Simulation summary

At the DFT-PBE level, the neutral point defect F_{i} in rock-salt ScN (32-atom simulation cell, N-rich chemical potentials) shows a formation energy of 1.14 eV.

According to PET-OMat-S (machine-learned potential), the neutral point defect V_{Se} (site 3 of 3) in trigonal ordered GaTe0.25Se0.75 (P3m1, #156) (32-atom simulation cell, with respect to the elemental phases) (remark: doubtful: it includes the strain energy of another functional's geometry) has a formation energy of 2.86 eV.

At the DFT-PBEsol level, cubic perovskite SrNbO3 (Pm-3m, #221) shows a near-Fermi-level density of states (DOS, window half-width ≈ 0.4 eV) of 0.237 states/eV per atom.

At the DFT (r2SCAN) level, the (001) facet of tetragonal LiCoAs (P4/nmm, #129) (slab thickness = 18.2 Å) shows a near-Fermi-level density of states (DOS, window half-width ≈ 0.2 eV) of 0.711 states/eV per atom.

According to DFT-PBE, the neutral point defect V_{Pt} in vacancy-ordered double perovskite Cs2PtI6 (36-atom simulation cell, with respect to the elemental phases) (remark: doubtful: it includes the strain energy of another functional's geometry) has a formation energy of 3.16 eV.

According to DFT-PBE, the (100) surface of Ga4AlP2As3 (I-4m2) (7.9 Å film) (remark: doubtful: it includes the strain energy of another functional's geometry) has a surface formation energy of 0.64 J/m².

According to DFT-PBEsol, Pd (Fm-3m) (remark: doubtful) has a near-Fermi-level density of states (DOS, window half-width ≈ 0.4 eV) of 1.610 states/eV per atom.

At the DFT (LDA) level, a (11-20) thin film of VB2 (thickness t ≈ 8 Å) shows a near-Fermi-level density of states (DOS, window half-width ≈ 0.2 eV) of 0.363 states/eV per atom.

According to DFT-PBE, the (110) surface of NaPtInPb (F-43m) (7.3 Å film) has a work function Φ of 2.75 eV.

According to DFT (r2SCAN), a neutral C vacancy (next to 1 B) in Nb6BC3 (C2) (30-atom cell) has an average outward displacement of the defect's nearest neighbors of -0.023 angstrom and a maximum host-atom displacement of 0.085 angstrom.

According to DFT-PBEsol, the neutral point defect H_{i} in orthorhombic AlBN2 (Pmc21, #26) (64-atom simulation cell, with respect to the elemental phases) has a formation energy of 3.11 eV.

At the PBE+U level, the point defect Ta_{W} in tetragonal ordered W0.5Mo0.5O3 (P4cc, #103) (1/4 substitution) (remark: doubtful) shows a cell spin magnetic moment of 0.470 μ_B and a maximum spin magnetic moment on a single atom of 0.062 μ_B.